Calculated properties

## beta-Ga₂O₃, Cᵢ, charge +2, C1 symmetry, local vibrational mode: the 2nd highest of 3, mainly a stretch of O-C
r²SCAN results
remark: its lab check passed, but had no case like this
change in harmonic wavenumber when the defect's carbon-12 atom is replaced by carbon-13: -34.5 cm-1
harmonic isotopic shift on replacing ¹⁶O with ¹⁸O at a site 1.31 Å from the defect's C: -20.9 cm-1

## HfSiO4 [I41/amd], Al on Si's site next to interstitial H, charge 0, C1 symmetry, local vibrational mode: the 2nd highest of 4, a bend or wag of H across its bond to O
r²SCAN results
remark: may lie within the host's longitudinal optical band
harmonic isotopic shift on replacing ¹⁶O with ¹⁸O at a site 0.98 Å from the defect's H: -2.5 cm-1

## α-quartz SiO₂, Hᵢ-B(Si) associate, charge 0, C1 symmetry, local vibrational mode: the highest of 7, mainly a stretch of O-H
r²SCAN results
deuterium isotopic shift Δν in the harmonic approximation (D substituted for the defect H): -1011.5 cm-1
harmonic frequency ratio r = ω(H)/ω(D) for deuterium substitution of the defect's hydrogen: 1.374
harmonic isotopic shift on replacing ¹⁶O with ¹⁸O at a site 0.97 Å from the defect's H: -12.1 cm-1

## wurtzite AlN [P6₃mc], C(Al), charge +1, C3v symmetry, local vibrational mode: the only one, mostly of atoms other than the defect's C, in a phonon gap
r²SCAN results
remark: its lab check passed, but had no case like this
change in harmonic wavenumber when the defect's carbon-12 atom is replaced by carbon-13: -2.3 cm-1
ν_harm(¹⁵N) − ν_harm(¹⁴N) for substitution of one N at a distance of 1.57 Å from the defect C: -4.1 cm-1

## 4H-SiC [P6₃mc], Oᵢ-Mg(Si) associate, 4H polytype, charge -2, C1 symmetry, local vibrational mode: the highest of 2 found about its light atoms, mainly a stretch of C-O
r²SCAN results
isotopic shift in harmonic frequency when the defect's ¹⁶O is replaced by ¹⁸O: -32.7 cm-1
isotopic shift Δω in the harmonic approximation (¹³C relative to ¹²C at a site 1.41 Å from the O of the defect): -19.8 cm-1

## HfZrO4 [Pc], interstitial H, polar orthorhombic phase, Hf and Zr in alternate (001) planes, charge +1, C1 symmetry, local vibrational mode: the 3rd highest of 3, a bend or wag of H across its bond to O
r²SCAN results
remark: may lie within the host's longitudinal optical band
harmonic isotopic shift on replacing ¹⁶O with ¹⁸O at a site 0.97 Å from the defect's H: -2.2 cm-1

## alpha-Al₂O₃, Hᵢ-Cl(O) associate, charge 0, C1 symmetry, local vibrational mode: the highest of 3, an asymmetric Al-H-Al stretch
r²SCAN results
remark: rough, as the stretch pulls hard on its neighbours
deuterium isotopic shift Δν in the harmonic approximation (D substituted for the defect H): -727.7 cm-1
harmonic frequency ratio r = ω(H)/ω(D) for deuterium substitution of the defect's hydrogen: 1.401

## baddeleyite (ZrO₂), Hᵢ, charge +1, C1 symmetry, local vibrational mode: the highest of 2, mainly a stretch of O-H
r²SCAN results
deuterium isotopic shift Δν in the harmonic approximation (D substituted for the defect H): -958.6 cm-1
harmonic frequency ratio r = ω(H)/ω(D) for deuterium substitution of the defect's hydrogen: 1.375
harmonic isotopic shift on replacing ¹⁶O with ¹⁸O at a site 0.98 Å from the defect's H: -10.9 cm-1